First-principles data

Fe₅Al₄Si (space group P4/mmm, #123), (110) in-plane biaxial strain of -3% | optB86b-vdW | N(E) within ~0.2 eV of E_F 0.999 states/eV per atom | spin polarization ratio near the Fermi energy -42.84 % | max. atomic spin moment m_s 0.671 μB